{"formula": "La3MoS6", "sg": "Pnnm", "xc": "HSE06+D3", "calculated band gap [eV]": 1.08}
{"formula": "ZnGa2As2", "sg": "R-3m", "xc": "r2SCAN+rVV10", "calculated band gap [eV]": 0.00}
{"formula": "KGaSiO4", "sg": "P31c", "xc": "HSE06 hybrid DFT", "calculated band gap [eV]": 5.85}
{"formula": "YZrCo4", "sg": "F-43m", "xc": "GGA-PBEsol", "calculated band gap [eV]": 0.00}
{"formula": "Be23Si3P14", "sg": "Pm", "xc": "r2SCAN meta-GGA", "calculated band gap [eV]": 0.38}
{"formula": "Y2Cu2MgS5", "sg": "Cmcm", "xc": "r2SCAN+rVV10", "calculated band gap [eV]": 1.43}
{"formula": "MgSb2S4", "sg": "C2/m", "xc": "HSE06 hybrid DFT", "calculated band gap [eV]": 2.15}
{"formula": "SiTeO5", "sg": "Pna21", "xc": "r2SCAN+rVV10", "calculated band gap [eV]": 2.88}